With DFT (r2SCAN), we obtain for Sc2ZrCdB4 [P-6m2] (remark: the magnetic order is undecided) a maximum magnetic moment on an individual atom of 0.09 Bohr magnetons, a magnetization of 0.06 T, a magnitude of the spin polarization at the Fermi level of 11 % and a ferromagnetic stabilization energy relative to the lowest competing magnetic order of 1 meV per magnetic atom. With DFT (r2SCAN), we obtain for RhGa8 [C2/m] a computed band gap of 0.00 eV. Calculations on Bi6O6TeCl4 [I4/mmm] with hybrid DFT (HSE06) yield an atomic volume of 19.7 Å³ per atom. With DFT (r2SCAN), we obtain for Cs2Rb2K2O [I41/acd] (wavelength: 633, thickness: 10) an a* (CIE 1976 L*a*b*) of -5, a CIELAB b* of 44, a chroma √(a*² + b*²) of 44, a solar absorptance αs (flat surface) of 35 %, a luminous transmittance in daylight (10 nm film) of 93 % and a width of the energy window where the principal components of Re ε differ in sign of 0.00 eV.